Computed values

We ran LAK ΔSCF on r2SCAN geometries on a Ga atom (with a share of the trapped electrons; neighbours O at 1.86, 1.89 and 1.91 Å; nearest metal Ga at 2.50 Å; 1.34 Å from the defect) at an O vacancy (charge 0; the missing O was bonded to 2 Ga and 1 Zn; nearest metals Ga at 1.3 Å, Ga at 1.7 Å, Zn at 2.3 Å, Ga at 3.1 Å and Zn at 3.1 Å) in amorphous mixed oxide of indium, gallium and zinc in the atomic proportions 1:3:6 (remark: not checked against measurements; a learned potential made the glass) and found that its ΔBE(Ga 2p) relative to the Ga mean in the defect-free film is -0.32 eV.
We ran rev-vdW-DF2//r2SCAN+rVV10 on the reaction Ru(dmbd)(CO)3 → C9H9O3Ru* + H* (by C-H scission; Ru(dmbd)(CO)3 = tricarbonyl(2,3-dimethylbutadiene)ruthenium) at a full inhibitor layer of (dimethylamino)trimethylsilane (bound by SiMe3(NMe2) → SiC5H14N* + ½ H2; 1.9 per nm²) on Ru(0001) (clean surface) (1.57 nm² supercell) (remark: not checked against measurements; the inhibitors move aside, over an unknown barrier) and found that its apparent barrier (transition state vs. separated reactants) is 0.90 eV, its activation energy from the adsorbed state is 1.35 eV, its shift of the transition-state energy by the inhibitor, inhibited less uninhibited surface, each at its best site is 4.08 eV and its reaction energy before product desorption, relative to the separated reactants is 0.14 eV.
We ran rev-vdW-DF2 on the band of the Hf-O stretch of O bonded to Hf and Si (mixed with the motion of the slab's own bonds; Si-O stretch of O bonded to Hf and Si; one mode per cell) at the reacting site after the step O-H* + HfCl4 → O-HfCl3* + HCl on Si(100)-(2×1), with one OH and one H on each dimer, and every OH on the same side of the row (1.2 nm² cell) (remark: the product may have lower forms) and found that its bond length averaged over the stretching bonds is 1.928 angstrom.
When the reaction Al(C2H5)2(EtCp)* → Al(C2H5)2* + (EtCp)* on Al/Ir-terminated IrAl(110) is calculated with rev-vdW-DF2 (remark: this method puts whole depositions too far uphill), the energy of reaction with all species adsorbed separately is 0.12 eV.
We ran scalar-relativistic r2SCAN on an isolated system of one neutral copper atom and one neutral rhodium atom (lowest-lying state found, classical elastic scattering, repulsive part of the interaction, Rh initially at rest, vs. Cu lab kinetic energy) (remark: not checked against measurements) and found that its nuclear stopping cross section per target atom at a projectile energy of 162 eV is 302 eV Å², its nuclear stopping cross section per target atom at a projectile energy of 485 eV is 578 eV Å², its nuclear stopping cross section per target atom at a projectile energy of 1618 eV is 1070 eV Å² and its nuclear stopping cross section per target atom at a projectile energy of 4853 eV is 1770 eV Å².
We ran transition-state theory on rev-vdW-DF2//r2SCAN+rVV10 on the reaction [C2H3O2]* + MoCl5 → Cl* + [C2H3O2]MoCl4 at a full inhibitor layer of acetic acid (bound by AcOH + OH* → C2H3O2* + H2O; 3.4 per nm²), less one molecule per cell, on a-SiO$_2$ with a surface OH coverage of 4.1 per nm² (1.45 nm² periodic slab, gas held at 10 Pa) (remark: not checked against measurements; an unconfirmed saddle; one patch of a glass that a learned potential made; the slab has a lower form; with estimated vibrations) and found that its log10[k(400 °C)/s⁻¹] for the adsorbed precursor state reacting is 0.7.
We ran r2SCAN+rVV10 on an isolated Ir adatom on Al(111) (remark: this method missed its lab check on metal adatoms; one such structure, met by chance) and found that its E$_{ad}$ from the free atom, after surface incorporation or rearrangement is -8.390 eV.
We ran scalar-relativistic r2SCAN on an isolated system of one neutral sulfur atom and one neutral niobium atom (lowest-energy state found, separate α and β spatial orbitals) and found that its net unpaired electron count at an internuclear distance of 2 Å is 3.
We ran transition-state theory on optB88-vdW//r2SCAN+rVV10 (no better than guessing on published processes) on the initial uptake of HfCl4 after the inhibitor (dimethylamino)dimethyl(octyl)silane (100 Pa; a layer with a one-molecule gap in each cell wherever it stays) on clean W(110) vs. a-Si$_3$N$_4$ bearing 4.3 NH$_2$/nm² and 4.3 NH/nm² (precursor partial pressure 10 Pa) (remark: r2SCAN+rVV10 missed its lab check on sticking probabilities; first steps on ideal surfaces, not a film's selectivity; one patch of a glass that a learned potential made; the slab has a lower form; this approach missed its lab check on selectivity; uptake on Si3N4 may be too high; uptake on W(110) may be too high) and found that its decadic logarithm of the uptake rate ratio r(W(110))/r(Si$_3$N$_4$) at 150 °C is 0.0, its decadic logarithm of the uptake rate ratio r(W(110))/r(Si$_3$N$_4$) at 250 °C is 0.0 and its decadic logarithm of the uptake rate ratio r(W(110))/r(Si$_3$N$_4$) at 350 °C is 0.0.
When the Be–Cl complex (Be$_{\mathrm{Ga}}$–Cl$_{\mathrm{O}}$) in monoclinic Ga$_2$O$_3$ (charge 0, at a 4-fold site of Ga and a 3-fold site of O, Cs symmetry, local vibrational mode: the 2nd highest of 2) is calculated with r²SCAN (remark: its lab check passed, but had no case like this; may lie within the host's longitudinal optical band), the harm. freq. is 821 1/cm.
We ran RPBE//rev-vdW-DF2 on the reaction Rh(acac)3* → Rh(CH3C(O)CHC(CH2)O)(acac)2* + H* on Si-terminated MnP-type RhSi(011) (axes b < a < c) (acac: acetylacetonate) (remark: the barrier may be too low, as DFT didn't follow the whole path; the reactant is unbound in this method, so this means little) and found that its intrinsic activation energy of the surface step, from the adsorbed reactant is 1.00 eV.
When an O atom (bonded to 2 In and 1 Ga; 2.48 Å from the defect) at interstitial H (charge +1; as a hydroxyl; nearest metals Ga at 2.5 Å, Ga at 2.6 Å, In at 2.7 Å, In at 2.8 Å and In at 2.9 Å) in amorphous In-Ga oxide (In:Ga = 2:1) is calculated with r²SCAN (remark: such values missed their lab check; a learned potential made the glass), the ¹⁷O NMR quadrupolar coupling parameter C_Q is 5.26 MHz and the EFG tensor asymmetry is 0.62.
When an O atom (bonded to 2 Al at 1.68 to 1.72 Å with an angle of 119°; 3.1 Å from the defect's centre; 2.1 Å into the amorphous Al2O3 from the interface) at an O dangling bond (backed by two Al) with added H (charge 0; 1.7 Å into the amorphous Al2O3 from the interface) in a stack of a-Al$_2$O$_3$ on monolayer MoS$_2$ is calculated with HSE06 ΔSCF on HSE06+D3(BJ) geometries (remark: atoms' shifts narrowly missed their lab check; one small model of the interface; includes a wider rearrangement of the stack), the O 1s CLS vs. mean BE inside defect-free a-Al$_2$O$_3$ is -0.77 eV.
We ran scalar-relativistic ωB97M-V on an isolated pair of neutral Y and Sn atoms (lowest electronic state found, relative to the separate atoms) (remark: not checked against measurements) and found that its potential energy of interaction with the atoms 1.3 Å apart is 72.50 eV, its potential energy of interaction with the atoms 1.4 Å apart is 49.73 eV, its potential energy of interaction with the atoms 1.5 Å apart is 33.87 eV, its potential energy of interaction with the atoms 1.6 Å apart is 22.84 eV, its potential energy of interaction with the atoms 1.8 Å apart is 9.974 eV and its potential energy of interaction with the atoms 2 Å apart is 3.781 eV.
When S in place of one Ru atom 4.3 Å below the Al-terminated RuAl(100) surface is calculated with BEEF-vdW on rescaled rev-vdW-DF2 geometries (remark: the same calculation in rev-vdW-DF2 missed its lab check on pure metals), the E$_{sub}$ (S from H$_2$S(g) − H$_2$(g), Ru to Ru(s)) is 1.71 eV.
We ran ωB97X-D3(BJ) on gaseous BH(OH2) (name: aquahydridoboron) (remark: a structure keeps a stray imaginary mode; the neutral has a lower form) and found that its q$_{Hirshfeld}$(B) is -0.23 e, its net Hirshfeld charge on the single-atom hydrogen ligand of the central boron is -0.11 e and its Hirshfeld charge on the aqua ligand is 0.33 e.
We ran PBE0-D3(BJ)//ωB97X-D3(BJ) on the gas-phase dissociation SeBr(NH2) → Se(NH2) + Br (remark: not checked against measurements) and found that its ΔE$_{diss}$(0 K) is 2.16 eV.
We ran scalar-relativistic LDA on an isolated system of one neutral argon atom and one neutral bromine atom (ΔE = E$_{pair}$ − ΣE_atom, lowest electronic state identified) (remark: not checked against measurements) and found that its potential energy of interaction with the atoms 0.5 Å apart is 1206.8 eV, its potential energy of interaction with the atoms 0.6 Å apart is 676.2 eV, its potential energy of interaction with the atoms 0.7 Å apart is 415.9 eV, its potential energy of interaction with the atoms 0.8 Å apart is 271.8 eV, its potential energy of interaction with the atoms 0.9 Å apart is 181.7 eV and its potential energy of interaction with the atoms 1 Å apart is 121.4 eV.
When the reaction NH3(g) + CH3* → NH2* + CH4(g) (exchange with a surface group; the molecule's H atom bonds to the surface group's C atom, and the rest of the molecule stays on the surface) at a surface Ga atom on otherwise hydrogen-terminated GaN(0001) surface with one substitutional indium atom on the nearest same-sublattice top-layer site not bonded to the reaction site (3/4 ML H, with an H-terminated Ga neighbour, 1.05 nm² supercell) is calculated with HSE06-D3(BJ)//r2SCAN+rVV10 (remark: not checked against measurements), the activation barrier relative to the adsorbed state is 1.57 eV, the apparent activation energy (TS relative to the separated reactants) is -0.37 eV and the E$_a$,rev (from adsorbed products) is 0.25 eV.
We ran r2SCAN ΔSCF on an O atom (of a hydroxyl; neighbours Zn at 2.05 Å (which has 5 O), In at 2.24 Å (6 O), Zn at 2.24 Å (4 O); H at 0.972 Å; 0.97 Å from the defect) at interstitial H (charge -1; as a hydroxyl; nearest metals Zn at 2.5 Å, In at 2.6 Å, Zn at 2.6 Å, Zn at 2.9 Å and Zn at 3.0 Å) in amorphous In-Ga-Zn oxide (In:Ga:Zn = 1:1:2) (remark: a learned potential made the glass; it may ionize in a larger cell; metals trap two of the electrons, and in HSE06 such forms are almost never as stable as charge +1; includes a lasting rearrangement of the glass; without the cell's charged background, about 0.2 eV higher per unit of positive charge) and found that its ΔBE(O 1s) relative to the O mean in the defect-free film is 0.97 eV.
When the gas-phase dissociative ionization e⁻ + In(OEt) → In + OEt⁺ (rearranged) + 2 e⁻ is calculated with PBE0-D3(BJ)//ωB97X-D3(BJ) (remark: not checked against measurements), the minimum energy thermochemically required for the reaction at 0 K is 9.62 eV.
We ran LC-ωPBE-D3(BJ)/SMD//B3LYP-D4 on the aqueous cleavage of the Si-O bond of Si(OH)2-O in the ring Si(OH)2O(Si(OH)2O)3 (a cluster model of SiO2) by F⁻ (associative pathway, 3 additional explicit waters, etchant concentration 1 mol/L) (remark: this method missed its lab check; the change with temperature is unreliable) and found that its per-bond log10 TST rate (rate in s⁻¹) for 1 M etchant at T = 80 °C is 4.2.
We ran LAK on r2SCAN geometries on an O atom (bonded to 1 In and 3 Zn; 3.35 Å from the defect) at an O vacancy holding two H (charge +2; as one H on metal and a hydroxyl; the missing O was bonded to 3 In and 1 Ga; nearest metals Ga at 1.8 Å, In at 2.3 Å, In at 2.5 Å, In at 2.5 Å and Ga at 3.6 Å) in amorphous In-Ga-Zn oxide (In:Ga:Zn = 2:1:2) (remark: such values missed their lab check; a learned potential made the glass) and found that its ¹⁷O NMR quadrupolar coupling parameter C_Q is -4.12 MHz.
We ran rev-vdW-DF2 on the reaction Sc(Me-amd)Cp2(g) + 3 Al(CH3CH(CH2)CH3)3(g) → Al3Sc(s) + 2 CpH(g) + 3 CH3CH(CH3)CH3(g) + 6 CH3C(CH2)CH3(g) + CH3CHNCH3(g) + HCN(g) + H2(g) (Me-amd: N,N'-dimethylacetamidinate) (remark: this method missed its lab check, putting depositions too far uphill) and found that its electronic energy change of the reaction, ΔE is 6.34 eV, its Gibbs reaction energy at 200 °C, all gases at 1 bar each is -1.60 eV, its Gibbs reaction energy at 300 °C, all gases at 1 bar each is -3.09 eV and its Gibbs reaction energy at 400 °C, all gases at 1 bar each is -4.57 eV.